## AlPd5Te [P4/mmm, No. 123]
r²SCAN results
shear modulus G: 46 GPa
elastic modulus: 123 GPa

## LiBiO3 [Pccn]
r²SCAN results
shear modulus G: 57 GPa
elastic modulus: 143 GPa

## KNa11Rh6F36 [P3]
r²SCAN results
shear modulus G: 19 GPa
elastic modulus: 47 GPa

## Ca2AgCu6Pt7O24 [P-1]
r²SCAN+U results
shear modulus G: 82 GPa
elastic modulus: 217 GPa